According to GGA-PBEsol, the fcc Cu Σ27(115)[1-10] symmetric tilt grain boundary with a solute C atom (1.00 nm² per solute atom) (remark: the same calculation in r2SCAN missed its lab check) has a solute trapping energy at the most stable trap site relative to an interstitial site in bulk Cu, negative if trapped of -0.59 eV.